First-principles data

As4Ga3In3P2 [P3m1], Cd_In defect (next to 4 P), substitution level 1/9 by N12 → substitution energy 0.87 eV
NbCl3I [C2/m], Se substituting for Cl (2-fold site), 1 in 18 by PET-OMat-S+D3(BJ) (machine-learned potential) → substitution energy 1.50 eV
L21 Co2GeMn, Pt_Mn defect, substitution level 1/8 by GGA-PBEsol → substitution energy 1.06 eV
AlNbCN [P3m1], Hf substituting for Nb (next to 1 C and 4 N), 1 in 12 by r²SCAN → substitution energy -0.97 eV
wolframite-type MoNiO4, Lu_Mo defect, substitution level 1/8 by r²SCAN (remark: not the ground state) → substitution energy 0.72 eV
Li3SSe3Ta [R3m], Cl_Se defect, substitution level 1/12 by r²SCAN → substitution energy 0.46 eV
Ta5VCN5 [P3m1], Sn substituting for V, 1 in 4 by r²SCAN → substitution energy 5.56 eV
In6N2P3Sb [Pm], Si substituting for P (site 2 of 3), 1 in 6 by r²SCAN → substitution energy 1.80 eV
Ag5La [P6/mmm], Pt_Ag defect (6-fold site), substitution level 1/30 by SevenNet-l3i5 (machine-learned potential) → substitution energy -1.21 eV
LiIrSn4 [Fmmm], Cu substituting for Li, 1 in 4 by r²SCAN → substitution energy 1.32 eV
BPSi2 [I-42d], Sn_P defect, substitution level 1/16 by r²SCAN (remark: doubtful) → substitution energy 3.03 eV
Ni10Sn3 [P63/m], Sb_Sn defect, substitution level 1/6 by MS0 (remark: doubtful: it includes the strain energy of another functional's geometry) → substitution energy 0.02 eV
GeLa3S2 [P-3m1], Sb_Ge defect, substitution level 1/4 by PET-OMat-S (machine-learned potential) → substitution energy -0.69 eV
GeHf2 [I4/mcm], Ca_Hf defect, substitution level 1/16 by GGA-PBEsol → substitution energy 1.97 eV
Ir3PtGe4 [Pm], Sb substituting for Ge (next to 4 Ir and 2 Pt), 1 in 16 by r²SCAN+SOC (remark: doubtful: it includes the strain energy of another functional's geometry) → substitution energy 0.35 eV
Ta2VRh [P42/mmc], Ti substituting for Ta, 1 in 16 by optB88-vdW (remark: doubtful: it includes the strain energy of another functional's geometry) → substitution energy -0.44 eV
As2W [C2/m], Re_W defect, substitution level 1/12 by GGA-PBEsol → substitution energy 0.38 eV
Cd3S2Se [Fdd2], Te_Se defect, substitution level 1/4 by HSE (remark: doubtful: it includes the strain energy of another functional's geometry) → substitution energy 0.50 eV
B2 CoTi, Bi_Co defect, substitution level 1/16 by PET-OMat-S (machine-learned potential) → substitution energy 2.35 eV
La2CuGa4Al3 [C222], Sn substituting for Ga (site 2 of 3), 1 in 12 by PET-OMAD-S (machine-learned potential) → substitution energy 0.47 eV
C6Cd2N6Ru [P-31m], Se_N defect, substitution level 1/18 by GGA-PBEsol → substitution energy 3.30 eV
φ-AgIn2, W_Ag defect, substitution level 1/8 by GGA-PBEsol → substitution energy 2.30 eV
rhombohedral LiNbO3 [R3c], Bi_Nb defect, substitution level 1/8 by r²SCAN → substitution energy 7.49 eV
Ag2HgI4 [I-42m], Cd_Hg defect, substitution level 1/8 by HSE → substitution energy -0.96 eV
Au2Ga2MgSr [P-3m1], In_Mg defect, substitution level 1/9 by DFT-LDA (remark: doubtful: it includes the strain energy of another functional's geometry) → substitution energy 0.94 eV
AlB2LuO6 [R-3], Sn_Al defect, substitution level 1/4 by PET-OMat-S (machine-learned potential) → substitution energy 4.93 eV
T′-La2CuO4 [I4/mmm], Pb substituting for Cu, 1 in 5 by vdW-DF-C09 (remark: doubtful: it includes the strain energy of another functional's geometry) → substitution energy -0.15 eV
CaClO2Y [C2/m], S_Cl defect, substitution level 1/6 by r²SCAN → substitution energy 3.13 eV
ZrIr2Zn [Fm-3m], Ru substituting for Ir, 1 in 16 by mBEEF (remark: doubtful: it includes the strain energy of another functional's geometry) → substitution energy 0.22 eV
AlGa6Sb7 [Imm2], Ge_Ga defect (site 2 of 3), substitution level 1/12 by DFT-LDA (remark: doubtful: it includes the strain energy of another functional's geometry) → substitution energy 1.02 eV
MoSe3TeZr [P3m1], S_Se defect (site 3 of 3), substitution level 1/12 by rVV10 → substitution energy -0.70 eV
Ruddlesden–Popper O7Sr3Ti2, Ir_Sr defect (9-fold site), substitution level 1/12 by MACE-MPA-0+D3(BJ) (machine-learned potential) → substitution energy 8.71 eV